Simulation summary

tetragonal NbTaSe8 (space group P422, no. 89); TPSS (remark: doubtful: it includes the strain energy of another functional's geometry); energy of formation: -0.55 eV/atom
Ti2Ni6B (space group Fm-3m); PBEsol; energy of formation: -0.37 eV/atom